First-principles data

DFT-HSE06 run on zinc tungsten oxide ZnWO₄ (space group C2) finished: density = 7.385 g/cm3, ⟨d_NN⟩ = 1.838 Å, a = 9.566 Å, unit-cell parameter b = 11.90 Å, lattice parameter c = 6.825 Å, interaxial angle β in the conventional cell = 133.5 °; vs experiment: ZnWO4 (sanmartinite, P2/c): density 7.872 g/cm³ (X-ray density)
DFT-HSE06 run on C2 Cl1 F1 La2 P4 (space group Pm) finished: density = 3.634 g/cm3, ⟨d_NN⟩ = 2.002 Å, a = 6.551 Å, unit-cell parameter b = 4.622 Å, lattice parameter c = 7.423 Å, interaxial angle β in the conventional cell = 102.5 °